DFT results

Within transition-state theory on rev-vdW-DF2//r²SCAN+rVV10, the reaction O-H* + HfCp(OMe)3 → O-Hf(OMe)3* + CpH (HfCp(OMe)3 = (cyclopentadienyl)trimethoxohafnium) on non-crystalline SiO2 with 4.1 surface OH groups per square nanometer (surface cell area 1.45 nm², p = 10 Pa) (remark: this method missed its lab check on sticking probabilities; one patch of a glass that a learned potential made; the adsorbed and transition states count from slightly different forms of the surface; the reference surface relaxed to a lower form; the slab has a lower form; with estimated vibrations) is found to have a decadic logarithm of the rate coefficient in s⁻¹ for reaction out of the adsorbed state at 250 °C of 1.3.